First-principles data

1. amorphous InGaZnO4 (cooled at 270 K/ps), O atom (neighbours Ga at 1.98 Å (which has 6 O), Ga at 1.99 Å (4 O), In at 2.26 Å (5 O), In at 2.47 Å (5 O); 2.49 Å from the defect) at an O vacancy holding one H (charge -1; as H on metal; the missing O was bonded to 1 In, 1 Ga and 2 Zn; nearest metals Ga at 1.9 Å, In at 2.2 Å, Zn at 2.2 Å, Zn at 2.7 Å and Zn at 3.6 Å): r2SCAN (remark: not checked against measurements; a learned potential made the glass; it may ionize in a larger cell; metals trap two of the electrons, and in HSE06 such forms are almost never as stable as charge +1; without the cell's charged background, about 0.2 eV higher per unit of positive charge; with the core hole its sign may differ) initial-state O 1s core-level shift (CLS) from the mean O binding energy in the defect-free film -0.20 eV, O 1s binding energy shift in the initial-state approximation, relative to the same atom without the defect 0.28 eV